DFT results

| formula | space group | theory | density of states within about 0.2 eV of the Fermi level [states/eV per atom] |
|---|---|---|---|
| Pt1 Zn8 | I4/mmm | optPBE-vdW | 0.308 |